Computed values

formula & space group & case & method & remark & surface energy [J/m2] \\
\hline
Al$_{3}$NPSb & Cm, monoclinic & (010)-oriented surface, 3.6 Å thick film & MACE-MPA-0 (machine-learned potential) & - & 0.4 \\
Pb$_{3}$S$_{2}$Se & Imm2, orthorhombic & (100)-oriented surface, 6.5 Å thick film & DFT-PBE & - & 0.5 \\
Ni3In2Sb2 & C2/m & (001) surface, 15.4 Å film & DFT-PBE & - & 0.8 \\
Fe$_{2}$Mn & P-3m1, trigonal & (0001)-oriented surface, 11.9 Å thick film & MEAM (force field) & not the ground state & 2.0 \\
WMoN$_{2}$ & P3m1, trigonal & (11-20)-oriented surface, 8.7 Å thick film & DFT-PBEsol & - & 1.5 \\
TiVSi$_{2}$ & Immm, orthorhombic & (100)-oriented surface, 3.4 Å thick film & DFT-PBE & doubtful: it includes the strain energy of another functional's geometry & 1.8 \\
TiMoC & I-4m2, tetragonal & (100)-oriented surface, 6.4 Å thick film & PET-OMAD-S (machine-learned potential) & - & 2.2 \\
TiRuO$_{4}$ & Cmmm, orthorhombic & (100)-oriented surface, 12.9 Å thick film & SevenNet-l3i5 (machine-learned potential) & - & 1.0 \\